Computed values

Within r2SCAN meta-GGA, Ca2Ni2Ag (space group Immm) is found to have a width of hyperbolic range of 0.00 eV and a mean interband ε2 from 800 to 2500 nm of 26.

Within r2SCAN meta-GGA, Sr4PtAg (space group P4/mmm) is found to have a resistivity times mean free path along worst axis of 26.7 ×10⁻¹⁶ Ω m².

Within r2SCAN meta-GGA, CoU2S5 (space group C2/c) is found to have an energy of formation of -1.47 eV per atom.

Within r2SCAN meta-GGA, Ti6ZnSn (space group Pm-3) is found to have an electrons per atom (filled shells, Ti 3d) of 3.0, a band centre from the Fermi level (filled shells, Ti 3d) of -1.28 eV, an electrons per atom (filled shells, Zn 3d) of 9.9, a band centre from the Fermi level (filled shells, Zn 3d) of -7.07 eV, an electrons per atom (filled shells, Sn 5s) of 1.3 and a band centre from the Fermi level (filled shells, Sn 5s) of -8.51 eV.

Sr4Fe3WO12 (space group P4/mmm) was studied in r²SCAN+U, where its net spin moment (with spin-orbit coupling) equals 4.00 μB per formula unit.

Within r2SCAN meta-GGA, Fe3Rh2Pd3 (space group Pmmm) is found to have a magnetisation of 1.36 T and a spin polarisation at Fermi level of -43 %.

Within r²SCAN+rVV10, In3PaBr7 (space group Cm) is found to have a mean electron mass of 23.00 electron masses.

Zr3Ir2CuAl3 (space group P-62m) was studied in r2SCAN meta-GGA, where its volume equals 17.1 Å³ per atom.